DFT results

RuIr3Co (C2/m, monoclinic) was studied in r²SCAN, where its magnetization M equals 0.47 μB per atom.
EuZnCuGa2 (I212121) was studied in r²SCAN, where its magnetization M equals 1.39 μB per atom.
Within HSEsol, the (110) facet of VCu3O6 (Cmc21, orthorhombic) (13.2 Å slab) is found to have a magnetization M of 0.20 μB per atom.
Within r²SCAN, Hf2Ir2CoNiGa2 (P-4m2, tetragonal) is found to have a magnetization M of 0.18 μB per atom.